ZrTaMn2Ir2Al2 [P-4m2] by r²SCAN -> unscreened Drude plasma frequency ħω_p 2.55 eV, unscreened plasma energy (minimum over polarisation directions) 2.48 eV, lowest plasmon energy 18.63 eV, solar absorptance at zero transmittance 49 %, visible light transmittance of a 10 nm film 25 %, bandwidth of hyperbolic dispersion 0.00 eV
Y2IrZn16 [R3m] by r²SCAN -> unscreened Drude plasma frequency ħω_p 3.18 eV, unscreened plasma energy (minimum over polarisation directions) 3.00 eV, lowest plasmon energy 13.56 eV, plasmonic FOM (−Re ε/Im ε) at 633 nm 0.29, solar absorptance at zero transmittance 35 %, visible light transmittance of a 10 nm film 22 %
Ba2AgZn2Al [Ibam] by r²SCAN -> unscreened Drude plasma frequency ħω_p 3.10 eV, unscreened plasma energy (minimum over polarisation directions) 1.67 eV, lowest plasmon energy 9.43 eV, plasmonic FOM (−Re ε/Im ε) at 633 nm 0.32, solar absorptance at zero transmittance 39 %, visible light transmittance of a 10 nm film 31 %
Zr3Ru2Zn [P4/mmm] by r²SCAN -> unscreened Drude plasma frequency ħω_p 2.90 eV, unscreened plasma energy (minimum over polarisation directions) 2.44 eV, lowest plasmon energy 14.69 eV, solar absorptance at zero transmittance 43 %, visible light transmittance of a 10 nm film 20 %, bandwidth of hyperbolic dispersion 0.00 eV
Ti4CN2 [Cmcm] by r²SCAN -> unscreened Drude plasma frequency ħω_p 2.34 eV, unscreened plasma energy (minimum over polarisation directions) 1.91 eV, lowest plasmon energy 13.37 eV, plasmonic FOM (−Re ε/Im ε) at 633 nm 0.15, solar absorptance at zero transmittance 42 %, visible light transmittance of a 10 nm film 27 %
Sn4Sb3 [R-3m] by r²SCAN+rVV10 -> unscreened Drude plasma frequency ħω_p 5.91 eV, unscreened plasma energy (minimum over polarisation directions) 4.51 eV, lowest plasmon energy 14.54 eV, plasmonic FOM (−Re ε/Im ε) at 633 nm 1.2, solar absorptance at zero transmittance 18 %, visible light transmittance of a 10 nm film 12 %
Ca2NiAl3 [P6_3/mmc] by r²SCAN -> unscreened Drude plasma frequency ħω_p 3.44 eV, unscreened plasma energy (minimum over polarisation directions) 2.81 eV, lowest plasmon energy 13.33 eV, plasmonic FOM (−Re ε/Im ε) at 633 nm 0.15, solar absorptance at zero transmittance 42 %, visible light transmittance of a 10 nm film 25 %
CaLaAuGa [F-43m] by r²SCAN -> unscreened Drude plasma frequency ħω_p 4.76 eV, lowest plasmon energy 11.37 eV, plasmonic FOM (−Re ε/Im ε) at 633 nm 0.27, solar absorptance at zero transmittance 39 %, visible light transmittance of a 10 nm film 26 %, average interband dielectric loss factor ε″ over the 800–2500 nm band 24
TiVSb [Pmmn] by r²SCAN -> unscreened Drude plasma frequency ħω_p 1.54 eV, unscreened plasma energy (minimum over polarisation directions) 1.26 eV, lowest plasmon energy 18.02 eV, solar absorptance at zero transmittance 46 %, visible light transmittance of a 10 nm film 22 %, bandwidth of hyperbolic dispersion 0.00 eV
Ag2Zn [I4/mmm] by r²SCAN -> unscreened Drude plasma frequency ħω_p 9.17 eV, unscreened plasma energy (minimum over polarisation directions) 9.00 eV, plasmonic FOM (−Re ε/Im ε) at 633 nm 6.9, solar absorptance at zero transmittance 12 %, visible light transmittance of a 10 nm film 51 %, bandwidth of hyperbolic dispersion 0.00 eV
NiV2Se6 [C2/m] by r²SCAN+rVV10 -> unscreened Drude plasma frequency ħω_p 1.96 eV, unscreened plasma energy (minimum over polarisation directions) 0.59 eV, lowest plasmon energy 20.84 eV, solar absorptance at zero transmittance 57 %, visible light transmittance of a 10 nm film 32 %, bandwidth of hyperbolic dispersion 0.06 eV
W2MoNiB3 [Cmcm] by r²SCAN -> unscreened Drude plasma frequency ħω_p 4.07 eV, unscreened plasma energy (minimum over polarisation directions) 3.80 eV, solar absorptance at zero transmittance 41 %, visible light transmittance of a 10 nm film 18 %, bandwidth of hyperbolic dispersion 0.00 eV, average interband dielectric loss factor ε″ over the 800–2500 nm band 45
Pd4TlSb2As [Imm2] by r²SCAN -> unscreened Drude plasma frequency ħω_p 4.79 eV, unscreened plasma energy (minimum over polarisation directions) 4.21 eV, lowest plasmon energy 15.13 eV, plasmonic FOM (−Re ε/Im ε) at 633 nm 0.58, solar absorptance at zero transmittance 33 %, visible light transmittance of a 10 nm film 28 %
Nb2MoSe6 [C2/m] by r²SCAN+rVV10 -> unscreened Drude plasma frequency ħω_p 1.68 eV, unscreened plasma energy (minimum over polarisation directions) 0.97 eV, lowest plasmon energy 20.90 eV, solar absorptance at zero transmittance 62 %, visible light transmittance of a 10 nm film 35 %, bandwidth of hyperbolic dispersion 0.00 eV
V2AlC [R-3m] by r²SCAN -> unscreened Drude plasma frequency ħω_p 2.82 eV, unscreened plasma energy (minimum over polarisation directions) 2.15 eV, lowest plasmon energy 18.15 eV, solar absorptance at zero transmittance 45 %, visible light transmittance of a 10 nm film 23 %, bandwidth of hyperbolic dispersion 0.00 eV
Sc4In3Ge [Pmm2] by r²SCAN -> unscreened Drude plasma frequency ħω_p 3.14 eV, unscreened plasma energy (minimum over polarisation directions) 2.47 eV, lowest plasmon energy 13.17 eV, solar absorptance at zero transmittance 50 %, visible light transmittance of a 10 nm film 31 %, bandwidth of hyperbolic dispersion 0.00 eV
LaCuGaAl2 [Imm2] by r²SCAN -> unscreened Drude plasma frequency ħω_p 4.46 eV, unscreened plasma energy (minimum over polarisation directions) 3.92 eV, lowest plasmon energy 13.38 eV, plasmonic FOM (−Re ε/Im ε) at 633 nm 0.05, solar absorptance at zero transmittance 40 %, visible light transmittance of a 10 nm film 19 %
Ni2Zn5 [P4/mbm] by r²SCAN -> unscreened Drude plasma frequency ħω_p 6.53 eV, unscreened plasma energy (minimum over polarisation directions) 5.52 eV, lowest plasmon energy 13.25 eV, solar absorptance at zero transmittance 38 %, visible light transmittance of a 10 nm film 25 %, bandwidth of hyperbolic dispersion 0.00 eV
Sc5Co4Ni [P4/mmm] by r²SCAN -> unscreened Drude plasma frequency ħω_p 4.42 eV, unscreened plasma energy (minimum over polarisation directions) 4.30 eV, lowest plasmon energy 13.59 eV, solar absorptance at zero transmittance 49 %, visible light transmittance of a 10 nm film 30 %, bandwidth of hyperbolic dispersion 0.00 eV
La3Rh8Sn [R3m] by r²SCAN -> unscreened Drude plasma frequency ħω_p 3.09 eV, unscreened plasma energy (minimum over polarisation directions) 2.76 eV, lowest plasmon energy 10.79 eV, plasmonic FOM (−Re ε/Im ε) at 633 nm 0.43, solar absorptance at zero transmittance 36 %, visible light transmittance of a 10 nm film 22 %
FeRu [P4/mmm] by r²SCAN -> unscreened Drude plasma frequency ħω_p 4.23 eV, unscreened plasma energy (minimum over polarisation directions) 2.30 eV, lowest plasmon energy 9.25 eV, plasmonic FOM (−Re ε/Im ε) at 633 nm 0.11, solar absorptance at zero transmittance 34 %, visible light transmittance of a 10 nm film 12 %
CuNi5Te8 [F-43m] by r²SCAN -> unscreened Drude plasma frequency ħω_p 3.49 eV, lowest plasmon energy 17.64 eV, plasmonic FOM (−Re ε/Im ε) at 633 nm 0.30, solar absorptance at zero transmittance 39 %, visible light transmittance of a 10 nm film 33 %, average interband dielectric loss factor ε″ over the 800–2500 nm band 39
TiV2Rh9 [P4/mmm] by r²SCAN -> unscreened Drude plasma frequency ħω_p 5.46 eV, unscreened plasma energy (minimum over polarisation directions) 5.21 eV, lowest plasmon energy 9.48 eV, plasmonic FOM (−Re ε/Im ε) at 633 nm 0.04, solar absorptance at zero transmittance 29 %, visible light transmittance of a 10 nm film 5 %
Au4GaSb [P-1] by r²SCAN -> unscreened Drude plasma frequency ħω_p 7.04 eV, unscreened plasma energy (minimum over polarisation directions) 6.50 eV, lowest plasmon energy 10.28 eV, plasmonic FOM (−Re ε/Im ε) at 633 nm 1.0, solar absorptance at zero transmittance 22 %, visible light transmittance of a 10 nm film 18 %
Hf2GeP [P6_3/mmc] by r²SCAN -> unscreened Drude plasma frequency ħω_p 3.82 eV, unscreened plasma energy (minimum over polarisation directions) 2.70 eV, lowest plasmon energy 18.77 eV, solar absorptance at zero transmittance 50 %, visible light transmittance of a 10 nm film 19 %, bandwidth of hyperbolic dispersion 0.00 eV
Ru3Rh [Pmmn] by r²SCAN -> unscreened Drude plasma frequency ħω_p 7.33 eV, unscreened plasma energy (minimum over polarisation directions) 6.97 eV, lowest plasmon energy 10.33 eV, plasmonic FOM (−Re ε/Im ε) at 633 nm 0.04, solar absorptance at zero transmittance 26 %, visible light transmittance of a 10 nm film 6 %
Zr2Ni2Rh [P4/mbm] by r²SCAN -> unscreened Drude plasma frequency ħω_p 3.82 eV, unscreened plasma energy (minimum over polarisation directions) 3.49 eV, lowest plasmon energy 10.21 eV, plasmonic FOM (−Re ε/Im ε) at 633 nm 0.10, solar absorptance at zero transmittance 40 %, visible light transmittance of a 10 nm film 25 %
ZrV4Mo5 [P4/mmm] by r²SCAN -> unscreened Drude plasma frequency ħω_p 6.19 eV, unscreened plasma energy (minimum over polarisation directions) 4.54 eV, lowest plasmon energy 11.10 eV, plasmonic FOM (−Re ε/Im ε) at 633 nm 0.16, solar absorptance at zero transmittance 32 %, visible light transmittance of a 10 nm film 15 %
Pd6In5Ga [Cmmm] by r²SCAN -> unscreened Drude plasma frequency ħω_p 6.49 eV, unscreened plasma energy (minimum over polarisation directions) 5.87 eV, lowest plasmon energy 11.92 eV, plasmonic FOM (−Re ε/Im ε) at 633 nm 0.56, solar absorptance at zero transmittance 31 %, visible light transmittance of a 10 nm film 42 %
GeAsTe3 [P2_1/m] by r²SCAN+rVV10 -> unscreened Drude plasma frequency ħω_p 2.81 eV, unscreened plasma energy (minimum over polarisation directions) 1.79 eV, lowest plasmon energy 17.35 eV, solar absorptance at zero transmittance 45 %, visible light transmittance of a 10 nm film 14 %, bandwidth of hyperbolic dispersion 0.00 eV
Ru5AlGe4 [P4/mmm] by r²SCAN -> unscreened Drude plasma frequency ħω_p 5.97 eV, unscreened plasma energy (minimum over polarisation directions) 4.88 eV, lowest plasmon energy 22.81 eV, solar absorptance at zero transmittance 44 %, visible light transmittance of a 10 nm film 28 %, bandwidth of hyperbolic dispersion 0.00 eV
Pd4In3Sn [Im-3m] by r²SCAN -> unscreened Drude plasma frequency ħω_p 6.59 eV, lowest plasmon energy 11.57 eV, plasmonic FOM (−Re ε/Im ε) at 633 nm 0.71, solar absorptance at zero transmittance 31 %, visible light transmittance of a 10 nm film 36 %, average interband dielectric loss factor ε″ over the 800–2500 nm band 22